{"formula": "I4/m Ti4O5(100) on P63/mcm Hf5Ge3(0001)", "xc": "r2SCAN+rVV10", "work of separation [J/m²]": 2.93, "shortest distance across [Å]": 2.19, "contact potential [eV]": -0.257}
{"formula": "Zn(0001)/Au(111)", "xc": "r2SCAN+rVV10", "work of separation [J/m²]": 1.87, "shortest distance across [Å]": 2.66, "contact potential [eV]": -1.05}
{"formula": "BiGaO3(010)/Sr3SiO5(110)", "xc": "r2SCAN+rVV10", "work of separation [J/m²]": 0.975, "shortest distance across [Å]": 2.04, "interface dipole [eV]": 0.638}
{"formula": "R-3m Sr3V2O8(01-12) on P42/mnm NiF2(100)", "xc": "r2SCAN+rVV10", "work of separation [J/m²]": 1.17, "shortest distance across [Å]": 1.95, "interface dipole [eV]": -1.61}
{"formula": "Pt2Ge(10-10)/PtO2(100)", "xc": "r2SCAN+rVV10", "remark": "this method failed a lab check: work of separation", "work of separation [J/m²]": 2.74}
{"formula": "Ru(0001)/Zr-terminated Zr2SnC(0001)", "xc": "r2SCAN+rVV10", "work of separation [J/m²]": 5.01, "work of adhesion (at most twice the metal's surface energy) [J/m²]": 5.01, "contact angle [degrees]": 57.0, "spacing [Å]": 2.41}
{"formula": "CsCuO(010)/MoSe2(0001), fit 2", "xc": "r2SCAN+rVV10", "work of separation [J/m²]": 0.296, "shortest distance across [Å]": 3.77, "interface dipole [eV]": -2.34}
{"formula": "NaHoS2(10-14)/ZnAl2O4(110), fit 2", "xc": "r2SCAN+rVV10", "work of separation [J/m²]": 1.24, "shortest distance across [Å]": 2.12, "interface dipole [eV]": -0.868}
{"formula": "P4/mmm TiAl(101) on Pm-3n W(110)", "xc": "r2SCAN+rVV10", "work of separation [J/m²]": 4.86, "shortest distance across [Å]": 2.57, "contact potential [eV]": 0.263}
{"formula": "P3121 GeO2(10-10) on P63/mmc WSe2(0001)", "xc": "r2SCAN+rVV10", "work of separation [J/m²]": 0.265, "shortest distance across [Å]": 3.06, "interface dipole [eV]": 0.311}
{"formula": "Li(100)/TiN(100)", "xc": "r2SCAN+rVV10", "work of separation [J/m²]": 1.45, "shortest distance across [Å]": 1.94, "contact potential [eV]": 0.244}
{"formula": "PbZrO3(100)/Rb2O(110)", "xc": "r2SCAN+rVV10", "work of separation [J/m²]": 1.41, "shortest distance across [Å]": 1.91, "interface dipole [eV]": 1.05}
{"formula": "Cu3AsS4(010)/XeF2(110)", "xc": "r2SCAN+rVV10", "work of separation [J/m²]": 0.231, "shortest distance across [Å]": 2.19, "interface dipole [eV]": 0.204}
{"formula": "Mg(10-10)/FeF2(110), fit 3", "xc": "r2SCAN+rVV10", "remark": "this method failed a lab check: work of separation", "work of separation [J/m²]": 1.43}
{"formula": "Sr3P2O8(01-12)/cubic ZnS(110)", "xc": "r2SCAN+rVV10", "work of separation [J/m²]": 1.05, "shortest distance across [Å]": 2.04, "interface dipole [eV]": -1.99}
{"formula": "P63/mmc Hf(0001) on P63/mcm Zr5Ge3(0001)", "xc": "r2SCAN+rVV10", "work of separation [J/m²]": 3.57, "shortest distance across [Å]": 2.86, "contact potential [eV]": 0.720}
{"formula": "TiSe(10-10)/Ru(0001), fit 2", "xc": "r2SCAN+rVV10", "work of separation [J/m²]": 2.84, "shortest distance across [Å]": 2.32, "contact potential [eV]": -1.15}
{"formula": "PdTe2(0001)/MnIr(110)", "xc": "r2SCAN+rVV10", "work of separation [J/m²]": 2.69, "shortest distance across [Å]": 2.52, "contact potential [eV]": 0.00729}
{"formula": "hexagonal NbN(10-10)/A15 W(110)", "xc": "r2SCAN+rVV10", "work of separation [J/m²]": 3.94, "shortest distance across [Å]": 1.95, "contact potential [eV]": 0.686}
{"formula": "ZnSiN2(010)/Ca2Al2O5(010)", "xc": "r2SCAN+rVV10", "work of separation [J/m²]": 2.45, "shortest distance across [Å]": 1.67, "interface dipole [eV]": 0.359}
{"formula": "P63/mmc PdTe(10-10) on C2/m Nb2Se(001)", "xc": "r2SCAN+rVV10", "work of separation [J/m²]": 0.885, "shortest distance across [Å]": 2.88, "contact potential [eV]": 1.32}
{"formula": "BaHBr(001)/CuGaS2(110)", "xc": "r2SCAN+rVV10", "work of separation [J/m²]": 0.216, "shortest distance across [Å]": 2.63, "interface dipole [eV]": -0.142}
{"formula": "Li(110)/LaZn(110)", "xc": "r2SCAN+rVV10", "work of separation [J/m²]": 1.21, "shortest distance across [Å]": 2.65, "contact potential [eV]": 0.164}
{"formula": "Fm-3m ZrC(100) on P213 RhSi(100)", "xc": "r2SCAN+rVV10", "work of separation [J/m²]": 3.03, "shortest distance across [Å]": 2.00, "contact potential [eV]": -0.463}